Crystal & Symmetry & Case & Method & Remark & Result \\
\hline
2H-molybdenum(IV) telluride & - & small hole polaron & r2SCAN+rVV10 & no self-trapped carrier was found & self-trapping energy 0.00 eV \\
Ag6W3O8(TeO3)4 & C2/c & interstitial H & r2SCAN with HSE06 band edges & - & (+1/−1) transition level above the valence band 2.79 eV; (+1/−1) transition level below the conduction band 1.10 eV \\
cubic Cs3SbO3 & P2_13 & (100) facet, top layer 2 Cs, then O, from the bulk band edges & HSE06 & - & ionization potential (IP) 3.73 eV \\
orthorhombic LaYO3 & Pnma & interstitial O, in the growth that favours it most & r2SCAN with HSE06 band edges & further charges may be stable & energy of defect formation with the Fermi level at the gap centre -0.33 eV \\
zinc-blende SiGe & F-43m & P on Si's site next to interstitial O, an ordered alloy & HSE06 & P_Si–O_i(+1) can rearrange into a lower defect; P_Si(+1) can rearrange into a lower defect & association energy ((P_Si-O_i)^{•} from P_Si^{•} + O_i^{×}, positive = bound) 0.16 eV \\
orthorhombic Cd2ZnTe2Se & Cmc2_1 & substitutional Sm impurity at the Cd site & r2SCAN+rVV10 with HSE06 band edges & 4f levels left out & (+1/0) donor level above the valence band 1.73 eV; (+1/0) donor level below the conduction band 0.02 eV \\
monoclinic indium gallium zinc oxide (InGaZnO4) & P2/m & defect pair of a substitutional Al impurity at the Zn site and a Zn vacancy defect, chemically ordered alloy & HSE06 & the host may rearrange around v_Zn(0) & association energy (neutral defects, positive = bound) 2.39 eV \\
cubic dicalcium germanide & - & Ge vacancy defect & HSE06 & further charges may be stable & (+2/+1) double donor level above the valence band 0.93 eV; (+2/+1) double donor level below the conduction band 0.10 eV; (+1/0) donor level above the valence band 1.01 eV; (+1/0) donor level below the conduction band 0.02 eV \\
Hg3BeS4 & I-42m & (110) surface, ending in S over 2 Hg, from the bulk band edges & r2SCAN & - & electron affinity (EA) 5.28 eV \\
monoclinic bismuth tellurium iodide (BiTeI) & P2_1/m & native Te interstitial & r2SCAN+rVV10 with HSE06 band edges & further charges may be stable & number of unpaired spins in charge state +4 0.00; number of unpaired spins in charge state +3 1; number of unpaired spins in charge state +2 0.00; number of unpaired spins in charge state +1 1; number of unpaired spins in charge state 0 0.00; number of unpaired spins in charge state -2 0.00 \\
Mg3VO4 & Cmmm & (010) surface, ending in MgVO2 over Mg2O2, from the bulk band edges & HSE06 & - & electron affinity (EA) -0.50 eV \\
orthorhombic CaPdSn & Pnma & neutral Ca vacancy defect, calcium chemical potential at its upper limit & r2SCAN & - & defect formation enthalpy ΔHf 2.79 eV \\